DFT results

InSr2O3Br (#129) was studied in r²SCAN+rVV10, where its mh* (ab plane) equals 0.58 mₑ.

C12H10Cl2N2O4Pd (#2) was studied in r²SCAN+rVV10, where its C 2p orbital occupancy per atom equals 2.4, its band center ε_2p − E_VBM of occupied C states equals -5.85 eV, its O 2p orbital occupancy per atom equals 4.5, its band center ε_2p − E_VBM of occupied O states equals -5.40 eV, its Cl 3p orbital occupancy per atom equals 5.5 and its band center ε_3p − E_VBM of occupied Cl states equals -2.17 eV.

Within r²SCAN, the Hf-Ta-Fe compound HfTaFe2 (#123) is found to have an optical reflectivity R at 450 nm of 52 %, an optical reflectivity R at 550 nm of 54 %, an optical reflectivity R at 633 nm of 54 % and an optical reflectivity R at 650 nm of 54 %.

Ir-193 Mossbauer data on Sr-Rh-Ir-Sn compound SrRhIrSn2 (#129) was studied in r²SCAN, where its chemical isomer shift of Ir relative to iridium metal equals 0.37 mm/s.